Calculated properties

Crystal	Space group	System	Method	Spin population summed over all C atoms [electrons]	Spin population summed over all H atoms [electrons]	Spin population summed over all Si atoms [electrons]
3C-SiC	F-43m, No. 216	H_i-C_Si associate, 3C host, spin-1/2 center in the 0 charge state, symmetry close to C_3v	DFT-HSE06	0.64	0.04	0.32